(0001) face of beta-Si₃N₄ carrying 6.0 NH₂ sites and 6.0 NH sites per nm², band of the antisymmetric C-H stretch of CH3 bonded to Si (2 modes per cell) at the reacting site after the step N-H* + SiMe2(NMe2)2 → N-SiMe(NMe2)2* + CH4, cell area 1.5 nm² | rev-vdW-DF2 (remark: not checked against measurements; the product may have lower forms) | infrared intensity per cell for polarization perpendicular to the surface: 7.3 km/mol
the reaction Al(CH3)2Cl2* → Al(CH3)2Cl* + Cl* on Al-terminated θ-CuAl2(001) | r2SCAN+rVV10//rev-vdW-DF2 (remark: the same calculation in rev-vdW-DF2 missed its lab check) | reaction barrier measured from the adsorbed reactant: 0.09 eV
Ni(PF₃)₄ on Ni-terminated δ-Ni₂Si(100), indexed with b < a < c | rev-vdW-DF2 (remark: this method missed its lab check; some starts fell apart, so it may be short-lived) | chemisorption or physisorption energy (negative if bound): -0.58 eV | formation energy relative to Ni(s), HF(g), PH₃(g) and H₂(g): -8.09 eV
amorphous In-Ga-Zn oxide (In:Ga:Zn = 3:2:1), In atom (bonded to 5 O; 3.75 Å from the defect) at an O vacancy (charge 0; the missing O was bonded to 3 In and 1 Ga; nearest metals In at 1.4 Å, Ga at 2.1 Å, In at 2.3 Å, In at 2.6 Å and Zn at 3.3 Å) | LAK on r2SCAN geometries (remark: such values missed their lab check, which had only other elements; a learned potential made the glass; it may ionize in a larger cell) | QCC C_Q for In-115: -264 MHz
second intermediate in the aqueous cleavage of the Si-N bond of Si(OH)2-NH in the ring Si(OH)2NH(SiH2NH) (a cluster model of silicon nitride) by water (helped by H3PO4), 3 further explicit waters, etchant at 1 mol/L, associative path; at this point: adduct | ωB97M-V/SMD//B3LYP-D4 | Wiberg index of the scissile Si–N bond to the leaving group: 0.39 | partial charge on the central Si from IAO population analysis: 1.82 e | leaving N atom charge (IAO): -0.96 e
OSiO/γ-TiAl(110) (Al-terminated) | RPBE//rev-vdW-DF2 (remark: the same calculation in rev-vdW-DF2 missed its lab check) | E_form (ref. H₂O(g), SiH₄(g), H₂(g)): -2.05 eV
gaseous SiCl(OiPr), name: chloro(isopropoxo)silicon | ωB97M-V//ωB97X-D3(BJ) (remark: not checked against measurements) | adiabatic electron affinity (EA_a): 0.33 eV
isolated system of one neutral beryllium atom and one neutral scandium atom, state: lowest found, energy reference: free atoms | scalar-relativistic Hartree-Fock (remark: not checked against measurements) | interatomic potential energy U(r) at r = 1.3 Å: 9.498 eV | interatomic potential energy U(r) at r = 1.4 Å: 7.380 eV | interatomic potential energy U(r) at r = 1.5 Å: 5.494 eV | interatomic potential energy U(r) at r = 1.6 Å: 4.156 eV | interatomic potential energy U(r) at r = 1.8 Å: 2.530 eV | interatomic potential energy U(r) at r = 2 Å: 1.415 eV